Computed values

CuCl2 (001) surface, ligand transfer Cl* + Sn(acac)2 → acac* + SnCl(acac), which hands acac to a top Cu atom (originally bonded to 4 Cl), cell area 1.67 nm²; r²SCAN+rVV10 (remark: a lower magnetic state may exist; its electronic state is in doubt; the product has a lower form); r(O–Cu) for the newly formed bond, product 1.96 angstrom